First-principles data

InGaAsSb (space group R3m), -1.5% biaxial strain in the (0001) plane by PBE+D3(BJ) => density of states within about 0.2 eV of the Fermi level 0.127 states/eV per atom, energy relative to the unstrained cell 4.018 meV/atom, mean in-plane stress, positive in tension -1.454 GPa